Simulation summary

InGaZnO$_4$ in P2/m, #10, vacancy-Ga pair (v$_\text{Zn}$–Ga$_\text{Zn}$), Ga and Zn ordered in rows, charge 0, spin 1/2, about Cs symmetry, nucleus: Ga with 5 O at 1.86 to 2.15 Å, 4.47 Å from the atom with the most spin, mean of 2 alike / PBEsol on HSE06 geometries (remark: this charge is never the stable one) / nuclear quadrupole coupling constant (NQCC) of gallium-69 11.1 MHz / N↑ − N↓ in the atom's Voronoi cell 0.000 electrons
amorphous SiO$_2$ slab bearing 4.1 OH per square nanometer of surface, band of the Si-O stretch of O bonded to Hf and Si (mixed with the bend of OH bonded to Hf and Si; motion of the slab's own bonds; the lower in wavenumber of 2 such; one mode per cell) at the reacting site before the step O-H* + (O)2HfCl2* → (O)3HfCl* + HCl (earlier: HfCl4 binds at O-H and loses Cl as HCl, then the grafted group loses Cl as HCl to another O-H), slab model with a cell area of 1.5 nm² / r2SCAN+rVV10 (remark: not checked against measurements; one small patch, and a learned potential made the glass) / surface-normal component of the infrared intensity per cell 13 km/mol